| Crystal | Symmetry | System | Functional | Remark | Result |
|---|---|---|---|---|---|
| monoclinic Fe3Pt2Ni | C2/m | - | GAM | - | net magnetization 1.70 Bohr magnetons per atom |
| tetragonal CaFeIrP2 | I-4m2 | neutral vacant iridium site, cell size N_atoms = 25 | v2-sregTM | - | DOS within ~0.4 eV of E_F 0.465 states/eV per atom |
| Ag2Al3 | P-3m1 | - | HSE03+SOC | - | DOS within ~0.4 eV of E_F 0.277 states/eV per atom |
| monoclinic GaCl | C2/m | - | HSE06+D3 | - | electron effective mass m* 0.57 m_e |
| LaIr2Al2 | - | (100)-oriented film, roughly 8 angstroms thick, using the ordered phase's crystallographic axes | DFT (LDA) | - | WF 4.23 eV |
| tetragonal Fe4Ni5 | I4/mmm | - | MACE-MPA-0 (machine-learned potential) | without LO-TO splitting | ω_max(Γ) 253 cm⁻¹ |
| LiNbO3-type ZnGeO3 | - | - | DFT (LDA) | - | directionally averaged hole effective mass (harmonic mean) 2.603 m_e |
| Ag4CuAuN2Te8 | P-4 | - | DFT (r2SCAN) | - | crystallographic density D_x 6.901 g/cm^3; mean nearest-neighbour distance 2.423 Å; a-axis lattice constant 6.313 Å; unit-cell edge length c 10.51 Å; avg. distance from Cu to its 4 NNs 2.527 Å; avg. distance from Au to its 4 NNs 2.682 Å |